Computed values

## Y5IrIn2 (Pnma)
DFT (r2SCAN) results
states at the Fermi level: 0.53 per eV per atom

## BaCu2P2Se6 (No. 2)
r2SCAN+rVV10 results
field gradient Vzz (Ba): 8.95 ×10²¹ V/m²
field gradient's asymmetry (Ba): 0.49
quadrupole coupling size (Ba): 51.1 MHz
highest NQR line (Ba): 26.6 MHz
field gradient Vzz (Cu): -4.69 ×10²¹ V/m²
field gradient's asymmetry (Cu): 0.62

## Ba4Mn3PuO12 (No. 12)
r2SCAN+U results
mean Bader charge (Ba): 1.61 e
mean Bader charge (Mn): 1.95 e
mean Bader charge (Pu): 2.42 e
mean Bader charge (O): -1.23 e

## Y7SiS5 (No. 63)
DFT (r2SCAN) results
electrons per atom (filled shells, Y 4d): 2.1
electrons per atom (filled shells, Si 3p): 3.2
band centre from the Fermi level (filled shells, Si 3p): -2.21 eV
electrons per atom (filled shells, S 3p): 4.6
band centre from the Fermi level (filled shells, S 3p): -5.35 eV

## SrLaMgRuO6 (No. 7)
DFT (r2SCAN) results
largest spin moment within a sphere: 1.54 μB
best other order less best altermagnet: -2.6 meV per magnetic atom

## Mg2Ga5Al (Pbam)
DFT (r2SCAN) results
states at the Fermi level per eV per atom of its element (Ga 4s): 0.11
states at the Fermi level per eV per atom of its element (Ga 4p): 0.28
states at the Fermi level per eV per atom of its element (Al 3p): 0.24

## Sr2CuF6 (Pba2)
r2SCAN shifted to the HSE06 gap results
onset of direct absorption at 1 per μm: 4.58 eV
calculated onset above band gap: 0.02 eV
onset of direct absorption at 10 per μm: 7.91 eV
direct absorption at 589 nm: 0.00 per μm
efficiency of an ideal solar cell 0.5 μm thick by direct absorption: 0.0 %

## DyOs2Si2 (I4/mmm)
DFT (r2SCAN) results
nearest neighbours (Os–Si): 2.38 Å
nearest neighbours (Dy–Os): 3.18 Å

## CaRhGe2 (No. 63)
DFT (r2SCAN) results
mean Bader charge (Ca): 1.38 e
mean Bader charge (Rh): -0.94 e
mean Bader charge (Ge): -0.22 e

## RbH2BrF8 (No. 12)
r2SCAN shifted to the HSE06 gap results
onset of direct absorption at 1 per μm: 5.10 eV
calculated onset above band gap: 0.04 eV
onset of direct absorption at 10 per μm: 5.10 eV
direct absorption at 589 nm: 0.00 per μm
efficiency of an ideal solar cell 0.5 μm thick by direct absorption: 0.0 %

## MnCrTi(PO4)3 (No. 161)
r2SCAN+U results
bulk modulus: 147 GPa

## RbP5 (No. 26)
hybrid DFT (HSE06) results
calculated least direct gap: 2.06 eV
calculated band gap with spin-orbit coupling: 2.05 eV

## Ca4ZnAl (P4/mmm)
DFT (r2SCAN) results
net moment: 0.07 μB/atom

## CaCuN (No. 123)
DFT (r2SCAN) results
wavelength (dip in reflectance): 460 nm
reflectance (dip in reflectance): 27 %

## CsMnPuCl6 (No. 149)
r2SCAN+U results
field gradient Vzz (Cs): -4.62 ×10²¹ V/m²
field gradient's asymmetry (Cs): 0.09
quadrupole coupling size (Cs): 0.383 MHz
highest NQR line (Cs): 0.082 MHz
field gradient Vzz (Mn): -0.30 ×10²¹ V/m²
field gradient's asymmetry (Mn): 0.73

## Ni3Te4Se2 (No. 12)
DFT (r2SCAN) results
interband ε2 (3 eV): 12
interband ε2 (5 eV): 4.7